Crystal  System  Method  Remark  ⟨d(Hf-O)⟩ to the surface before the kick [angstrom]  Hf-Cl interatomic distance within the group, before the kick [angstrom]  Total Bader charge of the group before recoil [e]  Bader charge on the kicked Hf atom before the kick [e]  Average net atomic charge (Bader) per O atom bonded to it before the recoil is applied [e]
initially clean a-HfO<sub>2</sub> carrying 0.8 HCl per square nanometre  recoil ejection of HfCl from the surface, center-of-mass impulse on HfCl along the outward normal, with its Hf atom 2.21 Å below the highest atom and 5 Hf-O bonds to the substrate, cell area 1.19 nm², T = 0 K  r2SCAN  a learned potential made the glass  2.13  2.38  1.92  2.59  -1.31